DFT results

Ga5CoNd (space group P4/mmm, #123) by isotropic Eliashberg theory in r2SCAN => Tc (isotropic Migdal–Eliashberg) 0.0 K
olivine-type Mg2GeS4 by AMSET without the carriers' screening of phonons (r2SCAN's bands fitted to HSE06's, with spin-orbit coupling) => μp at 300 K from AMSET 10 cm² V⁻¹ s⁻¹, peak thermoelectric power factor (PF) for holes calculated with AMSET at 300 K 3.6 μW/(cm K²), AMSET thermopower at 300 K for 10¹⁹ cm⁻³ hole doping 376 μV/K, ZT_max (p-type, T = 300 K, κph assumed) 0.10, μh (AMSET, 300 K, second-best axis) 10 cm² V⁻¹ s⁻¹, polar optical phonon scattering rate of holes in the pure crystal at 300 K 109.9 per ps
Zr2Hf2C3O (space group R-3m, #166) by r2SCAN => cell volume per atom 12.6 Å3/atom
Ta4CaO10 (space group P1, #1) by r2SCAN => cell volume per atom 12.3 Å3/atom
TlNbCl6 (space group C2/c) by AMSET (on r2SCAN's bands) => μe in the photodiode 1.4 cm² V⁻¹ s⁻¹, μh (photodiode) 0.2 cm² V⁻¹ s⁻¹
Tb2SeS (space group R-3m, #166) by r2SCAN with the coupling to phonons => electronic heat capacity coefficient γel (r2SCAN functional) 4.05 mJ/(mol K²)
MgSrBaP2 (space group Cmc2_1, #36) by r2SCAN+rVV10 => shear modulus μ 25 GPa, Young's modulus 63 GPa
Ti4PbCa3O12 (space group Pm, #6) by r2SCAN+rVV10 => shear modulus μ 85 GPa, Young's modulus 218 GPa
Au3Ca5 (space group I4/mcm, #140) by r2SCAN+rVV10 => shear modulus μ 17 GPa, Young's modulus 44 GPa
Rb2Zn3O4 (space group C2/c) by r2SCAN => computed Eg 2.03 eV
GaZn2AgO4 (space group I-42m, #121) by phonons at Γ and the response to a field (r2SCAN) => static dielectric constant εs (AMSET input) 10.0, effective phonon energy for polar optical scattering 57 meV
eta2-CuAl (space group C2/m), (31-3) surface by r2SCAN => surface energy per unit area 1.41 J/m^2